{"compound": "Rb2LiAlCl6", "space_group": "Fm-3m", "method": "r2SCAN+rVV10", "E_form [eV/atom]": -2.1}
{"compound": "Pb2CdO2I2", "space_group": "C2/m", "method": "r2SCAN+rVV10", "E_form [eV/atom]": -1.1}
{"compound": "PaCu4Al8", "space_group": "I4/mmm, #139", "method": "r2SCAN", "E_form [eV/atom]": -0.3}
{"compound": "cubic PSN", "method": "r2SCAN", "E_form [eV/atom]": -2.5}
{"compound": "Rh(HF2)3", "space_group": "R-3, #148", "method": "r2SCAN+rVV10", "E_form [eV/atom]": -1.7}
{"compound": "TmCuSi", "space_group": "P-6m2, #187", "system": "spin-paired calculation", "method": "r2SCAN", "E_form [eV/atom]": -0.7}
{"compound": "Zr2AlGe", "space_group": "Amm2, #38", "method": "LDA", "E_form [eV/atom]": -0.8}
{"compound": "Os2B3", "space_group": "P63/mmc", "method": "r2SCAN", "E_form [eV/atom]": -0.3}
{"compound": "Tl2UO4", "space_group": "Cmce", "method": "r2SCAN", "E_form [eV/atom]": -2.3}
{"compound": "HgNbO3", "space_group": "P-1", "method": "r2SCAN+rVV10", "E_form [eV/atom]": -2.2}
{"compound": "Ce3In", "space_group": "Pm-3m, #221", "method": "PBE", "E_form [eV/atom]": -0.2}
{"compound": "KGaH2", "space_group": "Pnma, #62", "method": "r2SCAN", "E_form [eV/atom]": -0.3}
{"compound": "Na2SnTeO6", "space_group": "P-31c, #163", "method": "r2SCAN", "E_form [eV/atom]": -1.6}
{"compound": "defect chalcopyrite zinc aluminum selenide", "method": "HSE06+D3", "E_form [eV/atom]": -1.0}
{"compound": "HfCr2Ga4", "space_group": "I4/mmm, #139", "method": "r2SCAN", "E_form [eV/atom]": -0.2}
{"compound": "Hf3Ti2Sn3", "space_group": "P63/mcm, #193", "method": "r2SCAN", "E_form [eV/atom]": -0.5}